DFT results

## InAsO3 in R-3, no. 148
r²SCAN+rVV10 results
mass per unit volume: 5.30 g/cc
E_coh: 4.39 eV per atom

## BaB2S in P4/mmm, no. 123
HSE results
computed smallest direct band-gap energy Eg,dir: 0.92 eV

## Lu15MgTi7VO40 in P1
r²SCANh results
mass per unit volume: 6.90 g/cc

## YNiO3 in Pnma, no. 62
r²SCAN results
mass per unit volume: 6.18 g/cc
energy above the lowest-energy combination of other phases: -52 meV atom⁻¹
E_coh: 5.98 eV per atom

## GaAl2N3 in Cmc21, no. 36
r²SCAN results
mass per unit volume: 4.28 g/cc
energy above the lowest-energy combination of other phases: 2 meV atom⁻¹
E_coh: 5.37 eV per atom

## Bi3OTe3 in P63/m, no. 176
HSE06 with spin-orbit coupling results
HSE06 band gap reduction due to spin-orbit coupling: 0.00 eV

## SbTe5 in P2/m, (011) surface
r²SCAN+rVV10 results
remark: perhaps lowered by a distortion
surface energy σ: 0.32 J m-2

## Cs2Ge2SiO7 in C2/c, (021) surface
r²SCAN+rVV10 results
surface energy σ: 0.57 J m-2